First-principles data

DFT-PBEsol predicts that a (11-20) slab of BiSrBaAt (R3m) (5.0 Å slab) has a surface energy of 0.43 J/m2.
r2SCAN+SOC gives a (001) slab of MnP-type RhSb (12.6 Å slab) a density of states within about 0.2 eV of the Fermi level of 0.396 states/eV per atom.
DFT-r2SCAN gives Cu₄Ti₃Ge₂ (P31m) a density of states within about 0.4 eV of the Fermi level of 0.498 states/eV per atom.
DFT-r2SCAN predicts that SnPdSe₂ (R-3m) has a density of states within about 0.2 eV of the Fermi level of 0.584 states/eV per atom and a mean Fermi velocity of 6.841 10⁵ m/s.
DFT-r2SCAN gives a (110) slab of InAuZr (F-43m) (6.8 Å slab) a mean distance to the nearest neighbour of 2.771 Å, a distance between the film's outermost nuclei of 4.683 Å and a shortest distance between two atoms of 2.740 Å.
TASK predicts that a (100) slab of Al₄GaP₄As (Imm2) (5.8 Å slab) has a theoretical smallest direct gap of 1.223 eV.
DFT-PBEsol gives Pb substituting for Ta in HfTiTa2Ge2 (I4mm) (1 in 10) a density of states within about 0.4 eV of the Fermi level of 0.514 states/eV per atom.
DFT-PBEsol predicts that Mo₃Ti (Fm-3m) has an energy of formation of -0.13 eV/atom.
rMS-RPBEl predicts that Pd substituting for Nb in A15 Nb3Pt (Pm-3n) (1 in 24) (remark: doubtful: it includes the strain energy of another functional's geometry) has a substitution energy of -0.16 eV.
DFT-HSE06 gives S at the P position (site 2 of 5) in Al₅InP₅Sb (Cm) (1 of 15 replaced) a theoretical widest gap near the Fermi level of 1.334 eV and a theoretical gap between filled and empty levels of 0.000 eV.
r2SCAN+rVV10 gives the (001) surface of Ca2SiO4 (C2/c) (8.9 Å film) an electron affinity of 2.30 eV.
DFT-r2SCAN gives a (001) slab of Ga₂Ba₃Si₄ (C2/m) (8.8 Å slab) a mean distance to the nearest neighbour of 2.757 Å, a distance between the film's outermost nuclei of 6.718 Å and a shortest distance between two atoms of 2.431 Å.